Simulation summary

In2GaAlSb4 [Pmm2] / SevenNet-l3i5 (machine-learned potential) / lowest optical phonon at the zone centre (negative if imaginary): 36.39 cm⁻¹
ScTlSe2 [R-3m], uniaxial strain ε = -3.6% along [0001] / PET-OMat-S (machine-learned potential) / lowest optical phonon at the zone centre (negative if imaginary): 50.60 cm⁻¹
BaGa2Al2 [Imm2] / MACE-MPA-0 (machine-learned potential) / lowest optical phonon at the zone centre (negative if imaginary): 61.67 cm⁻¹
Li2OsFeN6 [R-3] / MACE-MPA-0 (machine-learned potential) / lowest optical phonon at the zone centre (negative if imaginary): -146.6 cm⁻¹
Fe6Co5Pt [Pmmm] / EAM (force field) / lowest optical phonon at the zone centre (negative if imaginary): 95.61 cm⁻¹
Hf5CN4 [R-3m] / PET-OMAD-S (machine-learned potential) / lowest optical phonon at the zone centre (negative if imaginary): 80.88 cm⁻¹
Pb2ZnH6 [I4/mmm] / PBEsol / lowest optical phonon at the zone centre (negative if imaginary): -102.2 cm⁻¹
anti-CdI2-type W2C, under biaxial strain of +0.8% in the (0001) plane / PBEsol / lowest optical phonon at the zone centre (negative if imaginary): 135.0 cm⁻¹
InGa5Sc2N8 [P-42m] / GFN1-xTB (tight binding) / lowest optical phonon at the zone centre (negative if imaginary): 66.75 cm⁻¹
Ga2NAs [P-4m2] / r2SCAN / lowest optical phonon at the zone centre (negative if imaginary): 111.5 cm⁻¹
Fe4Co2PtNi [Amm2] / PET-OMat-S (machine-learned potential) / lowest optical phonon at the zone centre (negative if imaginary): 60.45 cm⁻¹
WP [P-6m2] / PET-OMat-S (machine-learned potential) / lowest optical phonon at the zone centre (negative if imaginary): 356.4 cm⁻¹
PbTaTe3 [P63/mmc] / PET-OMat-S (machine-learned potential) / lowest optical phonon at the zone centre (negative if imaginary): -70.50 cm⁻¹
VRe3 [Cmmm] / PET-OMat-S (machine-learned potential) / lowest optical phonon at the zone centre (negative if imaginary): -74.21 cm⁻¹
TiAl [P4/nmm], ε = -1.5% along [100], all other strain components zero / PBEsol / lowest optical phonon at the zone centre (negative if imaginary): 99.64 cm⁻¹
defect chalcopyrite HgGa2S4 [I-4], uniaxial strain ε = +2% along [001] / PBEsol / lowest optical phonon at the zone centre (negative if imaginary): 59.82 cm⁻¹ / mean electronic relative permittivity: 6.895 / long-wavelength refractive index (mean over directions): 2.626; vs experimental value: unstrained HgGa2S4 (I-4): refractive index = 2.6592 (at 549.5 nm, in the basal plane, 298 K)
double perovskite Cs2CuBiCl6, at p = 8 GPa / PBEsol / lowest optical phonon at the zone centre (negative if imaginary): 36.30 cm⁻¹
Pb2ZnCl6 [I4/mmm] / PET-OMAD-S (machine-learned potential) / lowest optical phonon at the zone centre (negative if imaginary): -67.58 cm⁻¹
hexagonal diamond (C), under biaxial strain of -1% in the (0001) plane / PBE / lowest optical phonon at the zone centre (negative if imaginary): 530.0 cm⁻¹
WC [Fm-3m], -1% biaxial strain in the (110) plane / PBE / lowest optical phonon at the zone centre (negative if imaginary): 405.2 cm⁻¹
ZrMoN2 [P-3m1] / PBEsol / lowest optical phonon at the zone centre (negative if imaginary): 178.6 cm⁻¹
Pb2SSe [P4/mmm] / MACE-MPA-0 (machine-learned potential) / lowest optical phonon at the zone centre (negative if imaginary): -49.21 cm⁻¹
NaLiSc2Te4 [P4/mmm] / r2SCAN / lowest optical phonon at the zone centre (negative if imaginary): 38.87 cm⁻¹
Cd2SSe [P-4m2] / LAK / lowest optical phonon at the zone centre (negative if imaginary): 71.91 cm⁻¹
Al2AsP [R3m] / PET-OMat-S (machine-learned potential) / lowest optical phonon at the zone centre (negative if imaginary): 86.46 cm⁻¹
InBAl2Sb4 [Pm] / LDA / lowest optical phonon at the zone centre (negative if imaginary): 30.40 cm⁻¹
Al2SeS [R3m] / PBE+D3 / lowest optical phonon at the zone centre (negative if imaginary): 75.89 cm⁻¹
α-Si3N4 [P31c] / PET-OMat-S (machine-learned potential) / lowest optical phonon at the zone centre (negative if imaginary): 147.6 cm⁻¹
SnS2, 2D sheet, in-plane strain: +0.75%, biaxial / PBE+D3(BJ) / lowest optical phonon at the zone centre (negative if imaginary): 192.6 cm⁻¹
Sr4GeSeTe4 [R3m] / MACE-MPA-0 (machine-learned potential) / lowest optical phonon at the zone centre (negative if imaginary): -51.42 cm⁻¹
HfTiNbN3 [P3m1] / PET-MAD-S 1.6 (machine-learned potential) / lowest optical phonon at the zone centre (negative if imaginary): 110.4 cm⁻¹
MnCrGe2 [Fm-3m] / LDA / lowest optical phonon at the zone centre (negative if imaginary): 145.2 cm⁻¹